At the r2SCAN level, an O atom (bonded to 1 In, 1 Ga and 1 Zn; to 2 In and 1 Ga without the defect; 3.28 Å from the defect) at an O vacancy holding one H (charge -1; as H on metal; the missing O was bonded to 1 In and 3 Zn; nearest metals Zn at 1.7 Å, Zn at 1.9 Å, Zn at 2.6 Å, In at 3.1 Å and Ga at 3.3 Å) in amorphous InGaZnO₄ (a-InGaZnO₄) (remark: such values missed their lab check; a learned potential made the glass; metals trap two of the electrons, and in HSE06 such forms are almost never as stable as charge +1) shows a NQCC C_Q for ¹⁷O of -3.86 MHz and an asymmetry parameter η of the electric field gradient tensor of 0.09.